formula & space group & system & functional & remark & energy of substitution [eV] \\
\hline
BaAg2In2 & Cmme & Zr at the Ba position, substituted fraction x = 1/6 & DFT-PBEsol & doubtful: the cell's symmetry or starting geometry may have kept it from a lower structure & 2.31 \\
SrSnO3 & R-3c & Pb at the Sn position, substituted fraction x = 1/8 & r2SCAN+rVV10 & - & 3.04 \\
GdCo9Si2 & I41/amd & Mn at the Co position (12-fold site), substituted fraction x = 1/18 & DFT-r2SCAN & doubtful: it includes the strain energy of another functional's geometry & -0.61 \\
ScTiAg4 & P4/mmm & Pd at the Ag position (next to 5 Ag, 4 Sc and 1 Ti), substituted fraction x = 1/16 & DFT-PBEsol & - & -0.99 \\
Li2HgBr4 & P-42m & Sb at the Hg position, substituted fraction x = 1/4 & DFT-PBEsol & - & 1.65 \\
Mg2CdTe3 & Cc & I substituting for Te (site 1 of 3), 1 in 18 & DFT-HSE06 & doubtful: it includes the strain energy of another functional's geometry & 1.62 \\
SnPt3Se8 & P-3m1 & In at the Pt position (site 1 of 2), substituted fraction x = 1/9 & HSE06+D3(BJ) & - & 0.06 \\
1T-HfTe2 & P-3m1 & Sn substituting for Hf, 1 in 9 & r2SCAN+D3(BJ) & - & 2.92 \\
ordered In0.75Ga0.25Se & P-6m2 & P at the Se position (site 1 of 4), substituted fraction x = 1/24 & PET-OMat-S (machine-learned potential) & doubtful: it includes the strain energy of another functional's geometry & 1.34 \\
In2GaAl3As6 & P3m1 & Ge at the In position (site 2 of 2), substituted fraction x = 1/8 & PET-OMat-S+D3(BJ) (machine-learned potential) & - & 0.52 \\
RbTe & P-62m & Bi at the Te position (site 2 of 2), substituted fraction x = 1/18 & r2SCAN+rVV10 & - & 1.58 \\
Mg2SeTe & Cm & Ga substituting for Mg (site 4 of 4), 1 in 16 & PET-OMat-S (machine-learned potential) & - & 2.14 \\